DFT results

Q: What does HISS give for V_O with added N near the a-HfO2/a-InGaZn4O7 interface (2.7 Å from interface 1 on the amorphous InGaZn4O7 side) (remark: one site in one model; the glass itself may hold the carrier; the same calculation in HSE06 missed its lab check)?
A: The thermodynamic transition level ε(0/-1) relative to the valence band maximum of amorphous InGaZn4O7 is 2.60 eV.

Task: estimate the TASK result for interstitial hydrogen near the interface between amorphous Al2O3 and the underlying amorphous InGaZn4O7 (on the a-InGaZn4O7 side, 4.4 Å from interface 2, bonds: 1 O at charge +1, 1 In and 1 Zn at charge -1) (remark: one site in one model; the glass itself may hold the carrier; its depth differs with its charge; the same calculation in HSE06 missed its lab check).
Answer: thermodynamic transition level ε(+1/-1) relative to the valence band maximum of amorphous InGaZn4O7 2.12 eV